Calculated properties

When CoSnSi (space group P21/m) is calculated with AM05, the near-Fermi-level density of states (DOS, window half-width ≈ 0.2 eV) is 0.346 states/eV per atom.
We ran PBEsol on PdAlO2 (space group R-3m, rhombohedral) and found that its near-Fermi-level density of states (DOS, window half-width ≈ 0.4 eV) is 0.164 states/eV per atom and its highest phonon frequency at q = 0 for the cell used in the calculation is 755.5 cm-1.